low-density a-InGaZnO₄ (ρ = 5.24 g/cm³), O atom (bonded to 1 In, 1 Ga and 2 Zn at 1.84 to 2.18 Å), defect-free quenched configuration #3
functional: r²SCAN
remark: such values missed their lab check; a learned potential made the glass
¹⁷O quadrupole coupling constant (C_Q): 2.90 MHz
electric field gradient asymmetry parameter: 0.08